a short-circuited TiN(111)/Hf0.5Zr0.5O2(001)/TiN(111) capacitor with a polar Pca2_1 film and Ti-terminated electrodes (8 cation planes thick, ordered alloy, rock-salt TiN strained to fit the film, abrupt single-domain model, polarization counted from cubic fluorite, polarized from bottom to top, with one added H atom between cation planes 7 and 8 from the bottom, one per 79 Å², neutral cell) was studied in PBEsol on r²SCAN+rVV10 geometries (remark: not checked against measurements; the film became distorted at an interface), where its raw formation energy of an added H atom with respect to H2 at 0 K equals 0.02 eV.